Calculated properties

Crystal	Case	Method	Remark	Eb/n relative to isolated adatoms (positive = attractive) [eV]	E_(N−1) + E1 − EN (adsorbed clusters and isolated adatom) [eV]
cluster of 2 Rh atoms on the bare monoclinic ZrO2(-111) surface	lowest-energy geometry found, no chemical reaction with the support	HSE06+D3(BJ)//r²SCAN+rVV10	the same calculation in r2SCAN+rVV10 missed its lab check; rests on an intact structure that is metastable against reacting with the surface	0.62	1.25